We ran r2SCAN meta-GGA on Ca5Au2 [C2/c] and found that its imaginary part of the interband dielectric function at 3 eV is 2.3 and its imaginary part of the interband dielectric function at 5 eV is 3.8. When YRuIrGa2 [I-4m2] is calculated with r2SCAN meta-GGA, the imaginary part of the interband dielectric function at 3 eV is 11 and the imaginary part of the interband dielectric function at 5 eV is 8.3. We ran r2SCAN meta-GGA on tetragonal Li2Sc2IrPdSn2 [No. 115] and found that its unscreened intraband plasma energy is 3.11 eV, its minimum Drude plasma frequency over polarization directions is 2.87 eV, its lowest-energy plasmon is 1.04 eV, its transparency window width above the plasmon energy is 0.00 eV, its α_s (opaque sample) is 58 % and its T_vis of a 10 nm film is 26 %. We ran r2SCAN+rVV10 on monoclinic La6Co2C (lanthanum cobalt carbide) [No. 12] and found that its worst-axis resistivity scaling figure of merit ρ_0 × λ is 40.1 ×10⁻¹⁶ Ω m² and its spin polarisation of the current is 9 %. When orthorhombic Pa2O2Cl5 [No. 65] is calculated with r2SCAN+rVV10, the hole effective mass along the b axis is 17 m_e and the hole effective mass along a is 37 m_e. When orthorhombic CuBSeS [No. 24] is calculated with r2SCAN shifted to the HSE06 gap, the calculated absorption onset relative to the band gap is 0.53 eV, the optical absorption edge at 10 μm⁻¹ (direct transitions only) is 3.62 eV, the direct optical absorption coefficient α at λ = 589 nm is 0.00 per μm and the maximum theoretical PV efficiency for a 0.5-micrometer-thick absorber (direct absorption only) is 3.3 %. When orthorhombic C5H6N2O2 [No. 72] is calculated with r2SCAN+rVV10, the mean net atomic charge of C from Bader analysis is 0.84 e, the mean net atomic charge of H from Bader analysis is 0.16 e, the mean net atomic charge of O from Bader analysis is -1.25 e and the mean net atomic charge of N from Bader analysis is -1.33 e. We ran r2SCAN+rVV10 on monoclinic Rb3Ce2BiSe6 (rubidium cerium bismuth selenide) [No. 12] and found that its net magnetic moment μ is 0.00 Bohr magnetons per atom. We ran r2SCAN shifted to the HSE06 gap on Si [C2/m] and found that its refractive index (589 nm, nearly ⊥ ab plane) is 3.62, its n_b(589 nm) is 3.78 and its real part of the refractive index at 589 nm with the electric field 5° off the a axis is 4.18. Experiment gives Si (Fd-3m) a refractive index of 3.5 (mid-infrared). When Sc4Pt2In5 [P2/m] is calculated with r2SCAN meta-GGA, the stiffness coefficient c44 is 52.3 GPa, the stiffness coefficient c55 is 33.4 GPa, the stiffness coefficient c66 is 54.0 GPa, the stiffness coefficient c15 is -13.8 GPa, the stiffness coefficient c25 is -1.6 GPa and the stiffness coefficient c35 is 6.0 GPa. We ran r2SCAN meta-GGA on trigonal Cs3BaMg2F9 (cesium barium magnesium fluoride) [No. 164] and found that its E_f is -3.53 eV per atom. When tetragonal YFeIrGe2 (yttrium iron iridium germanide) [No. 119] is calculated with r2SCAN meta-GGA, the E_f is -0.62 eV per atom. We ran r2SCAN meta-GGA on Sr2Ag2In [C2/m] and found that its E_f is -0.35 eV per atom. We ran r2SCAN meta-GGA on orthorhombic Pr2Ni2Sn intermetallic [No. 71] and found that its Pr 5d orbital occupancy per atom is 2.3, its centroid of the occupied Pr 5d PDOS (E_F = 0) is -2.16 eV, its Ni 3d orbital occupancy per atom is 8.9, its centroid of the occupied Ni 3d PDOS (E_F = 0) is -1.73 eV, its Sn 5s orbital occupancy per atom is 1.4 and its centroid of the occupied Sn 5s PDOS (E_F = 0) is -7.82 eV. When tetragonal Ba6Zn6HfS14 (barium zinc hafnium sulfide) [No. 140] is calculated with r2SCAN meta-GGA, the energy above the ground-state hull is 3 meV atom⁻¹, the E_coh per atom is 4.29 eV per atom, the crystal density is 4.62 g/cm³ and the heat of formation with spin-orbit effects included is -1.743 eV per atom. We ran r2SCAN meta-GGA on monoclinic MgSn2F6 (magnesium tin fluoride) [No. 14] and found that its electron effective mass for density of states calculations is 2.0 m_e, its effective density of states at the conduction band edge at room temperature is 7.3e+19 per cm³, its spacing of the two lowest CBs is 0.00 eV, its hole effective mass is 3.4 m_e, its hole DOS effective mass is 6.5 m_e and its effective density of states for holes at room temperature is 4.2e+20 per cm³.